Formula & Theory & Remark & Binding energy to the surface (negative if bound) [eV] & Reaction energy to form it from the gases SiH$_{4}$, HBr and H$_{2}$ [eV] \\
\hline
SiH$_{3}$Br adsorbate on Mo$_{5}$Si$_{3}$(110), Si-terminated & optB88-vdW//rev-vdW-DF2 & the same calculation in rev-vdW-DF2 missed its lab check & -1.24 & -2.00 \\